Computed values

| formula | symmetry | system | functional | remark | result |
|---|---|---|---|---|---|
| diamond-cubic Ge | Fd-3m | Al on Ge's site next to N on Ge's site, at the measured lattice, charge 0, atom: Al with 1 N at 2.01 Å and 3 Ge at 2.51 to 2.52 Å, part of the defect | HSE06 ΔSCF on r2SCAN geometries | such values missed their lab check, which had only other elements; one k-point can split like atoms by about 0.3 eV | Al 2p binding energy minus that of aluminum substituting for germanium in charge state -1 1.21 eV |
| amorphous Al2O3 on amorphous InGaZnO4 | - | Al atom (bonded to 5 O at 1.79 to 1.93 Å; 5.3 Å into the amorphous Al2O3 from the interface) in a stack | HSE06 ΔSCF | atoms' shifts narrowly missed their lab check; one small model of the interface; the frozen core made Al's shifts 12% off in test molecules | Al 2p core-level shift with respect to the mean binding energy in the a-Al2O3 interior 0.00 eV |
| TiN(001)/a-Al2O3/TiN(001) stack | - | Al atom (bonded to 6 O at 1.87 to 2.19 Å; 3.9 Å into the amorphous Al2O3 from the electrode's outer plane) in a stack | r2SCAN ΔSCF | atoms' shifts narrowly missed their lab check; one small model of the interface; the stack has a lower, rebuilt form; the shift's zero is unsure by a few tenths of an eV; the frozen core made Al's shifts 12% off in test molecules | Al 2p XPS chemical shift referenced to the average binding energy of amorphous Al2O3 sites 3 to 5.5 Å from the metal 0.05 eV |
| Ga-terminated GaSb(001)/Al2O3 heterostructure | - | Al atom (bonded to 4 O at 1.71 to 1.81 Å; 1.9 Å into the amorphous Al2O3 from the interface) in a stack | HSE06 ΔSCF | atoms' shifts narrowly missed their lab check; one small model of the interface; the frozen core made Al's shifts 12% off in test molecules | Al 2p core-level shift with respect to the mean binding energy in the a-Al2O3 interior -0.72 eV |
| Al2O3 on Ge(001) | - | Al atom (bonded to 5 O at 1.80 to 1.90 Å; 3.2 Å into the amorphous Al2O3 from the interface) in a stack | PBEsol ΔSCF on HSE06 geometries | atoms' shifts narrowly missed their lab check; one small model of the interface; the frozen core made Al's shifts 12% off in test molecules | Al 2p core-level shift with respect to the mean binding energy in the a-Al2O3 interior -0.19 eV; initial-state ΔBE(Al 2p) vs. mean line in the a-Al2O3 interior -0.10 eV; core-hole screening contribution to the Al 2p shift with respect to the average line in the interior of the amorphous Al2O3 -0.09 eV |
| rhombohedral perovskite lanthanum aluminum oxide | - | Ge incorporated on the Al sublattice, charge +1, atom: Al with 6 O at 1.89 to 1.94 Å, 3.8 Å from the defect | r2SCAN ΔSCF | such values missed their lab check, which had only other elements | ΔEB(Al 2p) relative to the perfect crystal 0.19 eV; initial-state component of the aluminum 2p XPS chemical shift, referenced to the defect-free host 0.20 eV; final-state relaxation contribution to the Al 2p BE shift from the perfect-lattice value -0.01 eV |
| In-terminated InP(001)/Al2O3 heterostructure | - | Al atom (bonded to 6 O at 1.84 to 2.00 Å; 2.1 Å into the amorphous Al2O3 from the interface) in a stack | HSE06 ΔSCF | atoms' shifts narrowly missed their lab check; one small model of the interface; the frozen core made Al's shifts 12% off in test molecules | Al 2p core-level shift with respect to the mean binding energy in the a-Al2O3 interior -0.02 eV |
| ordered Hf0.5Zr0.5O2 | Pc, No. 7 | complex formed by Al incorporated on the Zr sublattice and an interstitial H atom, polar orthorhombic phase, Hf and Zr in alternate (001) planes, charge -2, atom: Al with 6 O at 1.91 to 2.07 Å, part of the defect | r2SCAN ΔSCF | such values missed their lab check, which had only other elements | Al 2p binding energy minus that of aluminum substituting for hafnium in charge state -1 -0.10 eV; initial-state Al 2p binding-energy shift with respect to the Al_Hf defect with charge -1 -0.10 eV; final-state relaxation contribution to the Al 2p BE shift (reference: Al on the Hf sublattice at charge -1) 0.00 eV |
| amorphous Al2O3 on β-Ga2O3(-201) | - | Al atom (bonded to 3 O at 1.79 to 1.86 Å and 1 Al at 2.63 Å; 1.6 Å from the defect's centre; 4.7 Å into the amorphous Al2O3 from the interface) at an O vacancy (charge 0; 5.4 Å into the amorphous Al2O3 from the interface) in a stack | HSE06 ΔSCF | atoms' shifts narrowly missed their lab check; one small model of the interface; the glass has partly ordered; the frozen core made Al's shifts 12% off in test molecules | defect-induced shift in the Al 2p binding energy of the same atom -1.29 eV |
| Al2O3 on As-terminated In0.5Ga0.5As(001) | - | Al atom (bonded to 4 O at 1.82 to 2.01 Å and 1 As at 2.50 Å; 1.3 Å into the amorphous Al2O3 from the interface) in a stack | PBEsol ΔSCF on HSE06 geometries | atoms' shifts narrowly missed their lab check; one small model of the interface; the alloy is an ordered stand-in; the frozen core made Al's shifts 12% off in test molecules | Al 2p core-level shift with respect to the mean binding energy in the a-Al2O3 interior -0.65 eV; initial-state ΔBE(Al 2p) vs. mean line in the a-Al2O3 interior 0.24 eV; core-hole screening contribution to the Al 2p shift with respect to the average line in the interior of the amorphous Al2O3 -0.89 eV |
| a-Al2O3 on a-InGaZn4O7 | - | Al atom (bonded to 5 O at 1.77 to 1.96 Å; 1.8 Å into the amorphous Al2O3 from the interface) in a stack | HSE06 ΔSCF | atoms' shifts narrowly missed their lab check; one small model of the interface; the frozen core made Al's shifts 12% off in test molecules | Al 2p core-level shift with respect to the mean binding energy in the a-Al2O3 interior -0.01 eV |
| silicon (Si) | - | complex formed by Al at a substitutional site and an interstitial Cu atom, charge 0, atom: Al with 1 Cu at 2.37 Å and 4 Si at 2.37 to 2.48 Å, part of the defect | r2SCAN ΔSCF | such values missed their lab check, which had only other elements; one k-point can split like atoms by about 0.3 eV | Al 2p binding energy minus that of aluminum substituting for silicon in charge state -1 0.64 eV; initial-state Al 2p binding-energy shift with respect to the Al_Si defect with charge -1 0.65 eV; final-state relaxation contribution to the Al 2p BE shift (reference: Al on the Si sublattice at charge -1) -0.01 eV |